First-principles data

Within PBE, the Ta$_\text{W}$ defect in MoWSe$_{2}$Te$_{2}$ (P$\bar{6}$m2) (1/4 substitution) (remark: doubtful: it includes the strain energy of another functional's geometry) is found to have a substitution energy E$_{sub}$ of -0.54 eV.

Within r2SCAN, N substituting for O (4-fold site) in Na4SeSO8 (F222) (1 in 16) is found to have a substitution energy E$_{sub}$ of 4.80 eV.

Within r2SCAN, the O$_\text{N}$ defect (site 3 of 4) in Ge$_{2}$SiN$_{4}$ (P2$_{1}$/m) (1/16 substitution) (remark: doubtful: it includes the strain energy of another functional's geometry) is found to have a substitution energy E$_{sub}$ of 0.14 eV.

The Sb$_\text{Ge}$ defect in Sn$_{2}$GeSiO$_{8}$ (Cmmm) (1/4 substitution) was studied in r2SCAN, where its substitution energy E$_{sub}$ equals 1.92 eV.

Bi substituting for S (next to 3 Nb) in NbWS4 (P-6m2) (1 in 16) was studied in PBE+D3(BJ), where its substitution energy E$_{sub}$ equals 1.92 eV.

V substituting for Ta in ZrTiTaN3 (P3m1) (1 in 4) was studied in LDA (remark: doubtful: it includes the strain energy of another functional's geometry), where its substitution energy E$_{sub}$ equals 0.03 eV.

Within PET-OMat-S (machine-learned potential), the Ga$_\text{Si}$ defect (next to 2 Co, 2 Ni and 6 Si) in NiCoSi$_{4}$ (P4/nmm) (1/32 substitution) is found to have a substitution energy E$_{sub}$ of 0.31 eV.

The Sn$_\text{Al}$ defect in aluminium tantalate (AlTaO$_{4}$) (I4$_{1}$md) (1/6 substitution) was studied in PBE, where its substitution energy E$_{sub}$ equals 5.13 eV.